First-principles data

| crystal | space group | system | method | remark | result |
|---|---|---|---|---|---|
| Co2BaSi2 | - | (101) film, thickness ≈ 11 Å, indices referred to the ordered cell | HSE06 hybrid DFT | - | density of electronic states g(E) within roughly 0.2 eV on either side of the Fermi level 0.252 states/eV per atom |
| Sn2Cu | Fm-3m | - | r2SCAN meta-GGA | doubtful | density of electronic states g(E) within roughly 0.2 eV on either side of the Fermi level 0.473 states/eV per atom; mean carrier speed at the Fermi energy 11.12 10⁵ m/s |
| (100)-oriented Cr3WV2 surface | Cmmm | 8.3 Å slab | HSEsol | - | density of electronic states g(E) within roughly 0.2 eV on either side of the Fermi level 0.666 states/eV per atom |
| (111)-oriented Ni6Y2B surface | Fm-3m | 17.8 Å slab | DFT-LDA | doubtful: the average over energy may be far from the value at the Fermi level itself, and can even change the other way | density of electronic states g(E) within roughly 0.2 eV on either side of the Fermi level 0.556 states/eV per atom |
| Pd3NbMg2 | P4/mmm | - | r2SCAN meta-GGA | - | density of electronic states g(E) within roughly 0.2 eV on either side of the Fermi level 0.381 states/eV per atom |
| (110)-oriented ZnAuZr2 surface | P4/mmm | 8.7 Å slab | rev-vdW-DF2 | - | density of electronic states g(E) within roughly 0.2 eV on either side of the Fermi level 1.200 states/eV per atom |
| CaMgAl | P-62m | (10-10) surface, 20.3 Å film | HSE06 hybrid DFT | doubtful | density of electronic states g(E) within roughly 0.2 eV on either side of the Fermi level 0.492 states/eV per atom |
| (110)-oriented PtMo4Ta5 surface | P4/mmm | 4.6 Å slab | HSE06 hybrid DFT | - | density of electronic states g(E) within roughly 0.2 eV on either side of the Fermi level 0.674 states/eV per atom |